Computed values

C1 Nb6 P2 in C2/m, Ti substitutional on Nb (Ti(Nb)) (14-fold site), sublattice concentration 1/18 / LDA / average DOS within approximately ±0.4 eV of the Fermi level: 0.464 states/eV per atom
Nb3Mo13 in Pm-3m, neutral Mo vacancy (site 4 of 4), 32-atom cell / HSE06 (remark: doubtful) / average DOS within approximately ±0.4 eV of the Fermi level: 0.489 states/eV per atom
Cu2 Nb1 Ni9 in P4/mmm / PBEsol / average DOS within approximately ±0.4 eV of the Fermi level: 1.163 states/eV per atom / spin polarization near the Fermi level: -35.52 % / largest local magnetic moment (spin contribution): 0.566 μB
Ta1 Te8 Zr3 in R-3m, neutral Te-site vacancy (V(Te)) (next to 3 Zr), 24 atoms per supercell / LDA / average DOS within approximately ±0.4 eV of the Fermi level: 0.586 states/eV per atom
Sb1 Te1 Ti1 in C2/m, neutral Sb-on-Ti antisite defect (Sb(Ti)), 30 atoms per supercell / PBEsol / average DOS within approximately ±0.4 eV of the Fermi level: 0.389 states/eV per atom
C3 Hf4 O1 in Cmmm / MS-PBEl / average DOS within approximately ±0.4 eV of the Fermi level: 0.220 states/eV per atom
Ta4Mo4Si4BC11 in P3m1 / rSCAN / average DOS within approximately ±0.4 eV of the Fermi level: 0.417 states/eV per atom
ordered SnZnTe1.25Se0.75 in Cmm2 / LDA+SOC / average DOS within approximately ±0.4 eV of the Fermi level: 0.132 states/eV per atom
B1 Cr2 in I4/mcm / vdW-DF2 / average DOS within approximately ±0.4 eV of the Fermi level: 0.897 states/eV per atom
Ba1 O6 Os1 Sn1 in C2 / vdW-DF2 / average DOS within approximately ±0.4 eV of the Fermi level: 0.699 states/eV per atom
Al1 Hf1 Pt6 in P4/mmm / TM / average DOS within approximately ±0.4 eV of the Fermi level: 0.469 states/eV per atom
HfRh2Ga in I4/mmm, Pt substituting for Rh, 1 in 16 / HSE06 / average DOS within approximately ±0.4 eV of the Fermi level: 0.226 states/eV per atom
Co1 Fe1 Ga1 in I4mm, neutral Fe-site vacancy (V(Fe)), 27 atoms per supercell / r²SCAN / average DOS within approximately ±0.4 eV of the Fermi level: 0.577 states/eV per atom / spin polarization near the Fermi level: -50.43 % / M_tot per cell: 36.56 μB / largest local magnetic moment (spin contribution): 2.889 μB
As1 Cu4 Ge3 La2 in P4mm, Zn substitutional on Ge (Zn(Ge)) (site 1 of 3), sublattice concentration 1/9 / r²SCAN / average DOS within approximately ±0.4 eV of the Fermi level: 0.280 states/eV per atom
USn3 in P4/mmm / LDA / average DOS within approximately ±0.4 eV of the Fermi level: 1.699 states/eV per atom / largest local magnetic moment (spin contribution): 1.606 μB
Au2 Er1 Sn1 in I4/mmm / HSE06 / average DOS within approximately ±0.4 eV of the Fermi level: 0.287 states/eV per atom / spin polarization near the Fermi level: 0.55 % / largest local magnetic moment (spin contribution): 3.033 μB
Ca2 Rh1 Zn3 in R-3m / MS-B86bl / average DOS within approximately ±0.4 eV of the Fermi level: 0.573 states/eV per atom
Cr1 Pt3 Ru2 in Amm2 / WC / average DOS within approximately ±0.4 eV of the Fermi level: 1.090 states/eV per atom
Ga2 Mg5 in C2/c, Cd substitutional on Ga (Cd(Ga)), sublattice concentration 1/8 / AM05 / average DOS within approximately ±0.4 eV of the Fermi level: 0.340 states/eV per atom
Pd1 Ti5 in Cmmm / TM / average DOS within approximately ±0.4 eV of the Fermi level: 1.448 states/eV per atom
Pd3 Rh1 Sc4 in P4/mmm, In substitutional on Pd (In(Pd)) (next to 6 Pd and 8 Sc), sublattice concentration 1/12 / HSE06 / average DOS within approximately ±0.4 eV of the Fermi level: 0.498 states/eV per atom
Ir2 Yb1 in Fd-3m, Sc substitutional on Yb (Sc(Yb)), sublattice concentration 1/8 / OFR2 / average DOS within approximately ±0.4 eV of the Fermi level: 0.770 states/eV per atom
Zr2NiSi2 in C2/m / r²SCAN+rVV10 / average DOS within approximately ±0.4 eV of the Fermi level: 0.509 states/eV per atom
Au3 Ni2 Ti3 in P-62m / optB88-vdW (remark: doubtful: the average over energy may be far from the value at the Fermi level itself, and can even change the other way) / average DOS within approximately ±0.4 eV of the Fermi level: 0.956 states/eV per atom